DFT results

Ce3Ga4Cl (space group I4/mcm); DFT (r2SCAN); unscreened intraband plasma energy 2.18 eV; minimum unscreened plasma energy over polarizations 2.12 eV; lowest bulk plasmon energy 13.25 eV; solar-weighted absorptance of an optically thick sample 48 %; T$_{lum}$ (film thickness 10 nm) 25 %; width of the hyperbolic region 0.00 eV
CoPRu (space group F-43m, No. 216); DFT (r2SCAN); unscreened intraband plasma energy 5.12 eV; lowest bulk plasmon energy 22.19 eV; plasmonic figure of merit −ε′/ε″ at 633 nm 0.26; solar-weighted absorptance of an optically thick sample 36 %; T$_{lum}$ (film thickness 10 nm) 30 %; average interband ε₂ between 800 and 2500 nm 37
Rh3PtGa2 (space group P2/m); DFT (r2SCAN); unscreened intraband plasma energy 5.03 eV; minimum unscreened plasma energy over polarizations 4.22 eV; lowest bulk plasmon energy 21.14 eV; plasmonic figure of merit −ε′/ε″ at 633 nm 0.18; solar-weighted absorptance of an optically thick sample 35 %; T$_{lum}$ (film thickness 10 nm) 21 %
Fe$_4$InTa (space group F-43m, No. 216); DFT (r2SCAN); unscreened intraband plasma energy 2.31 eV; lowest bulk plasmon energy 16.02 eV; solar-weighted absorptance of an optically thick sample 41 %; T$_{lum}$ (film thickness 10 nm) 19 %; average interband ε₂ between 800 and 2500 nm 48